crystal	space group	method	CBM effective mass [m0]
monoclinic C$_{14}$H$_8$O$_2$	P2$_1$/c	r2SCAN+rVV10	7.20
triclinic C$_{24}$H$_{36}$N$_2$O$_6$S$_2$	P$\bar{1}$	r2SCAN+rVV10	46.00